First-principles data

When an N atom (in a molecule with no bond to the surface; bonded to H and 2 C; accepting an H bond from O) of intact adsorbed HNMe2 on amorphous SiO₂ with 4.1 OH groups/nm² (adsorbed at an areal density of 0.69/nm²) is calculated with PBEsol ΔSCF on r2SCAN+rVV10 geometries (remark: not checked against measurements; one small patch, and a learned potential made the glass; the surface is metastable, as it has a lower form; at best metastable, as a reacted form is lower), the core-level N 1s binding-energy shift (relative to N bonded to H and 2 C in gaseous HNMe2) is 0.98 eV.
We ran RPBE//rev-vdW-DF2 on the Si(CH₃)₂(CHCH₂)* fragmentation step giving Si(CH₃)(CHCH₂)* + CH₃* on an Cu(111) slab and found that its forward barrier Ea,fwd, referenced to the adsorbed reactant is 1.53 eV.
When a suspended (100)-oriented film, 2.28 nm in thickness, of Rh (Fm-3m) (thickness of 12 atomic planes) is calculated with RPBE on rescaled r2SCAN geometries (remark: not checked against measurements), the E − E_bulk per atom at 0 K is 0.163 eV/atom and the excess energy per unit nominal surface area at 0 K is 2.11 J m⁻².
We ran HSE06 hybrid DFT on the Feᵢ–Hᵢ center in Si (net magnetization 3 μB (q = +2), 2 μB (q = +1), metastable geometry for q = +2) and found that its offset ΔQ of the potential energy curve minima for charge states +2 and +1 is 1.96 amu^½ Å and its largest shift in atomic position between the relaxed +2 and +1 charge states is 0.28 angstrom.
When an Au_In center in InP (total magnetization (μB): 1 for q = -1, 0 for q = -2) is calculated with HSE06 hybrid DFT (remark: such barriers missed their lab check, and real ones can be far lower), the ΔEb for electron capture, q = -1 (classical, from potential energy curves along the configuration coordinate) is 0.24 eV, the Marcus barrier for electron capture in charge state -1 is 0.24 eV and the activation barrier for capture of a hole at charge -2, Marcus model is 0.85 eV.
We ran RPBE at r2SCAN's lattice on C on O's site next to Ti on Zr's site in monoclinic ZrO2 (P21/c) (charge -2, at a 4-fold site of O, C1 symmetry, local vibrational mode: the only one, mainly a stretch of Ti-C) (remark: its lab check passed, but had no case like this; the structure may be metastable in r2SCAN) and found that its harmonic wavenumber ν̃ is 847 cm⁻¹.
We ran rev-vdW-DF2 on atomic H adsorbed on Ir(111) precovered with 3.9 C per nm² (1.03 nm² cell) (remark: this method missed its lab check on clean surfaces; the layer rearranges into a lower form than its reference; the search may have missed a lower arrangement of the layer) and found that its ΔEf (vs. H₂(g)) is -0.38 eV and its E_ads − E_ads(clean surface), positive if weaker is 0.12 eV.
When the reaction SiH2* → SiH* + H* (decomposition of an adsorbed fragment; the group's H moves to a surface Si atom that is bonded to its site) bridging neighbouring atoms of two dimers in one row (Si and Si) on otherwise clean Si(001)-2×1, with one Ge atom just under the site (2.36 nm² cell) is calculated with rev-vdW-DF2//r2SCAN+rVV10 (remark: r2SCAN+rVV10 missed its lab check on barriers; a state with two lone dangling bonds may have a lower, spin-polarized form), the energy barrier is 0.73 eV and the energy barrier of the reverse step is 0.69 eV.